Q: What does HSE06 give for Ta$_2$NbIn intermetallic (#123) (keeping the Zr$_2$NbIn lattice)?
A: The calculated band-gap energy is 0.00 eV.